SrSc₂S₂Se₂ (space group Cccm, orthorhombic); vdW-DF3-opt1; hole mass (harmonic mean over directions) 1.362 m_e
KNa₂Au₃SbP (space group R3m, rhombohedral), (0001)-plane biaxial strain: -0.8%; PET-OMat-S (machine-learned potential) (remark: without LO-TO splitting); highest zone-center phonon 317 cm⁻¹
Sc₂SbSe (space group P4/mmm, tetragonal); MS-B86bl; calculated band gap 0.0 eV
MoNi2Al (space group P63/mmc); DFT-PBEsol; bulk modulus 212 GPa